Simulation summary

| Compound | System | Method | Remark | Result |
|---|---|---|---|---|
| reaction Ti(N(CH3)2)2Cl2* → Ti(N(CH3)2)2Cl* + Cl* on Al-terminated Al3Ti(110) precovered with 17.1 H per nm² | 1.4 nm² cell | harmonic transition-state theory on rev-vdW-DF2 | this method missed its lab check on clean surfaces' barriers; the barrier may be far too high, as the path may not begin at the reactant's lowest pose; the layer rearranges into a higher form than its reference, and a lower one may exist; the search may have missed a lower arrangement of the layer; any barrier to entering the layer is left out; may be too fast, as any rise to the separated fragments isn't counted | log10 of the reactive sticking coefficient at 300 °C, neglecting site blocking by the layer -0.2 |
| reaction Ni(CH2CHCH2)(Cp)* → Ni(CH2CHCH)(Cp)* + H* on Ni-terminated δ-Ni2Si(100) (axes b < a < c) precovered with 2.9 N(CH3)2 per nm² | 1.05 nm² cell | harmonic transition-state theory on r2SCAN+rVV10//rev-vdW-DF2 | the same calculation in rev-vdW-DF2 missed its lab check on clean surfaces' barriers; the surface itself rearranges; the layer rearranges into a higher form than its reference, and a lower one may exist; may be too fast, as any rise to the separated fragments isn't counted | log10 of the reactive sticking coefficient at 300 °C, neglecting site blocking by the layer 0.0 |
| Nb(CH3)3Cl2* → Nb(CH3)2Cl2* + CH3* on Si-terminated NbSi2(10-12) with 13.7 preadsorbed Si atoms/nm² | 1.53 nm² cell | harmonic transition-state theory on rev-vdW-DF2 | this method missed its lab check on clean surfaces' barriers; the layer has a lower arrangement that the search missed; the barrier may be too high, as the path starts above the reactants' lowest state; may be too fast, as any rise to the separated fragments isn't counted | log10 of the reactive sticking probability at 300 °C -5.3 |
| N2H4(ads) → NH2NH(ads) + H(ads) on Ru(10-15) at a C2H5 precoverage of 5.9 nm⁻² | 1.35 nm² cell | harmonic transition-state theory on r2SCAN+rVV10//rev-vdW-DF2 | the same calculation in rev-vdW-DF2 missed its lab check on clean surfaces' barriers; the layer has a lower arrangement that the search missed; the barrier may be too high, as the path starts above the reactants' lowest state; the search may have missed a lower arrangement of the layer; any barrier to entering the layer is left out | log10 of the reactive sticking coefficient at 300 °C, neglecting site blocking by the layer -0.2 |
| reaction AlCpI2* → AlI2* + (Cp)* on Al-terminated NiAl(100) | - | harmonic transition-state theory on optB88-vdW//rev-vdW-DF2 | the same calculation in rev-vdW-DF2 missed its lab check on barriers | log10 of the reactive sticking probability at 300 °C 0.0 |
| scission of SiH3N(CH3)2* into N(CH3)2* and SiH3* on Si-terminated MoSi2 (112) in its tetragonal form, precovered with 16.9 silicon atoms per nm² | 1.24 nm² cell | harmonic transition-state theory on RPBE//rev-vdW-DF2 | the layer has a lower arrangement that the search missed; the surface itself rearranges; the layer rearranges into a lower form than its reference; may be too fast, as any rise to the separated fragments isn't counted | log10 of the reactive sticking probability at 300 °C -8.4 |
| RhH(CO)4* dissociation into RhH(CO)3* and CO* on O-precovered Rh(111) (7.9 O/nm²) | 1.01 nm² cell | harmonic transition-state theory on optB88-vdW//rev-vdW-DF2 | the same calculation in rev-vdW-DF2 missed its lab check on clean surfaces' barriers; the layer rearranges into a higher form than its reference, and a lower one may exist; the search may have missed a lower arrangement of the layer; no saddle, and the path may rise further; may be too fast, as any rise to the separated fragments isn't counted | log10 of the reactive sticking coefficient at 300 °C, neglecting site blocking by the layer 0.0 |
| SiH2Cl2* dissociation into SiHCl2* and H* on the Si-terminated (112) surface of tetragonal WSi2 with 12.9 preadsorbed O atoms per nm² | 1.24 nm² cell | harmonic transition-state theory on optB88-vdW//rev-vdW-DF2 | the same calculation in rev-vdW-DF2 missed its lab check on clean surfaces' barriers; the barrier may be too high, as the path starts above the reactants' lowest state; the surface itself rearranges; the layer rearranges into a higher form than its reference, and a lower one may exist; may include a further rebuilding of the surface | log10 of the reactive sticking coefficient at 300 °C, neglecting site blocking by the layer -16.6 |
| the reaction Si2H6* → SiH3SiH2* + H* on Mo(321) precovered with 7.2 Cl per nm² | 1.11 nm² cell | harmonic transition-state theory on optB88-vdW//rev-vdW-DF2 | the same calculation in rev-vdW-DF2 missed its lab check on clean surfaces' barriers; the layer rearranges into a higher form than its reference, and a lower one may exist | log10 of the reactive sticking coefficient at 300 °C, neglecting site blocking by the layer -0.2 |
| dissociation of adsorbed SiH2Cl2 into adsorbed SiH2Cl and adsorbed Cl on the Si-terminated (011) surface of PtSi (b < a < c setting) precovered with 17.7 Pt per nm² | 1.58 nm² cell | harmonic transition-state theory on optB88-vdW//rev-vdW-DF2 | the same calculation in rev-vdW-DF2 missed its lab check on clean surfaces' barriers; the path may rise further; only an estimate, as no saddle converged; further bonds break past the saddle | log10 of the reactive sticking probability at 300 °C 0.0 |
| the reaction SiHCl3* → SiHCl2* + Cl* on Ni/Si-terminated NiSi(111) precovered with 0.6 iPr-dad per nm² | 1.54 nm² cell, iPr-dad: 1,4-diisopropyl-1,4-diazabutadiene | harmonic transition-state theory on RPBE//rev-vdW-DF2 | the path may rise further; any barrier to entering the layer is left out; only an estimate, as no saddle converged | log10 of the reactive sticking coefficient at 300 °C, neglecting site blocking by the layer -10.5 |
| elementary step SiH3CH3* → CH3* + SiH3* on the Si-terminated C54-TiSi2(111) slab bearing 17.6 Ti per nm² | 1.36 nm² cell | harmonic transition-state theory on rev-vdW-DF2 | this method missed its lab check on clean surfaces' barriers; the barrier may be far too high, as the path may not begin at the reactant's lowest pose; the program warned about an electronic state; the path may rise further; only an estimate, as no saddle converged; further bonds break past the saddle | log10 of the reactive sticking probability at 300 °C 0.0 |
| the reaction RuF5* → RuF4* + F* on Ru/Si-terminated CsCl-type RuSi(110) precovered with 10.3 F per nm² | 0.97 nm² cell | harmonic transition-state theory on rev-vdW-DF2 | this method missed its lab check on clean surfaces' barriers; the layer has a lower arrangement that the search missed; the surface itself rearranges; counts from the reactant's rearranged layer; the top may be too high, as its layer is in a higher form than the reactant's; the search may have missed a lower arrangement of the layer; may include a further rebuilding of the surface; the layer is metastable; any barrier to entering the layer is left out; no saddle was found on the path; may be too fast, as any rise to the separated fragments isn't counted | log10 of the reactive sticking coefficient at 300 °C, neglecting site blocking by the layer 0.0 |
| H2O2* → 2 OH* reaction on the (111) facet of Ir carrying 1.9 EtCp ligands per nm² | 1.61 nm² cell | harmonic transition-state theory on RPBE//rev-vdW-DF2 | any barrier to entering the layer is left out | log10 of the reactive sticking coefficient at 300 °C, neglecting site blocking by the layer -5.1 |
| *SiH3CH3 decomposition to *CH3 + *SiH3 over the Si-terminated (10-12) facet of TaSi2 already covered by 7.9 Br adatoms per nm² | 1.53 nm² cell | harmonic transition-state theory on RPBE//rev-vdW-DF2 | the layer has a lower arrangement that the search missed; the surface itself rearranges; the layer rearranges into a higher form than its reference, and a lower one may exist; may include a further rebuilding of the surface | log10 of the reactive sticking coefficient at 300 °C, neglecting site blocking by the layer -48.4 |
| the reaction RhCl3* → RhCl2* + Cl* on Si-terminated MnP-type RhSi(011) (axes b < a < c) precovered with 8.2 I per nm² | 1.58 nm² cell | harmonic transition-state theory on optB88-vdW//rev-vdW-DF2 | the same calculation in rev-vdW-DF2 missed its lab check on clean surfaces' barriers; the saddle has no imaginary mode on a rigid slab; may be too fast, as any rise to the separated fragments isn't counted | log10 of the reactive sticking coefficient at 300 °C, neglecting site blocking by the layer 0.0 |
| reaction Ru(C6H6)(chd)* → Ru(chd)* + C6H6* on Al-terminated RuAl(100) precovered with 22.3 Ru per nm² | 1.61 nm² cell, chd: 1,3-cyclohexadiene | harmonic transition-state theory on rev-vdW-DF2 | this method missed its lab check on clean surfaces' barriers; the saddle has no imaginary mode on a rigid slab; the program warned about an electronic state; the search may have missed a lower arrangement of the layer; an earlier saddle may be higher; may be too fast, as any rise to the separated fragments isn't counted | log10 of the reactive sticking probability at 300 °C 0.0 |
| reaction HF* → F* + H* on Si-terminated IrSi(011) (axes b < a < c) precovered with 10.2 F per nm² | 1.57 nm² cell | harmonic transition-state theory on RPBE//rev-vdW-DF2 | the layer has a lower arrangement that the search missed; the surface itself rearranges; counts from the reactant's rearranged layer; the search may have missed a lower arrangement of the layer; may include a further rebuilding of the surface | log10 of the reactive sticking coefficient at 300 °C, neglecting site blocking by the layer -11.2 |
| H abstraction from cod, Cu(hfac)(cod)* → Cu(cyclo[CH2CH2CHCHCH2CHCHCH])(hfac)* + H*, on C2H5-covered (3.8 nm⁻²) θ-CuAl2(001) terminated by Al | 1.83 nm² cell, cod: 1,5-cyclooctadiene, hfac: hexafluoroacetylacetonate | harmonic transition-state theory on rev-vdW-DF2 | this method missed its lab check on clean surfaces' barriers; the surface itself rearranges; the layer rearranges into a higher form than its reference, and a lower one may exist; may be too fast, as any rise to the separated fragments isn't counted | log10 of the reactive sticking coefficient at 300 °C, neglecting site blocking by the layer 0.0 |
| reaction Ti(N(CH3)2)2Cl2* → Ti(N(CH3)2)2Cl* + Cl* on Al-terminated γ-TiAl(110) precovered with 5.8 C2H5 per nm² | 1.37 nm² cell | harmonic transition-state theory on rev-vdW-DF2 | this method missed its lab check on clean surfaces' barriers; the barrier may be too high, as the path starts above the reactants' lowest state; the surface itself rearranges; the program warned about an electronic state; the layer rearranges into a higher form than its reference, and a lower one may exist; may include a further rebuilding of the surface; may be too fast, as any rise to the separated fragments isn't counted | log10 of the reactive sticking coefficient at 300 °C, neglecting site blocking by the layer -12.7 |
| the reaction Co(tmeda)Cl2* → Co(CH3N(CH2)CH2CH2N(CH3)CH3)Cl2* + H* on Si-terminated CoSi2(111) precovered with 6.1 Co per nm² | 1.49 nm² cell, tmeda: tetramethylethylenediamine | harmonic transition-state theory on optB88-vdW//rev-vdW-DF2 | the same calculation in rev-vdW-DF2 missed its lab check on clean surfaces' barriers; the barrier may be too high, as the path starts above the reactants' lowest state; may be too fast, as any rise to the separated fragments isn't counted | log10 of the reactive sticking probability at 300 °C 0.0 |
| the reaction ScCp3* → ScCp2* + (Cp)* on Al/Sc-terminated Al3Sc(111) precovered with 6.9 CH3 per nm² | 2.03 nm² cell | harmonic transition-state theory on RPBE//rev-vdW-DF2 | the surface itself rearranges; the layer rearranges into a higher form than its reference, and a lower one may exist; any barrier to entering the layer is left out; only an estimate, as no saddle converged; may be too fast, as any rise to the separated fragments isn't counted | log10 of the reactive sticking coefficient at 300 °C, neglecting site blocking by the layer -21.9 |
| Si2Cl6* → 2 SiCl3* step on the Si-terminated Mo3Si(110) surface at a precoverage of 3.0 N(CH3)2 per nm² | 1.35 nm² cell | harmonic transition-state theory on RPBE//rev-vdW-DF2 | the layer rearranges into a higher form than its reference, and a lower one may exist; no saddle was found on the path; may be too fast, as any rise to the separated fragments isn't counted | log10 of the reactive sticking coefficient at 300 °C, neglecting site blocking by the layer -35.7 |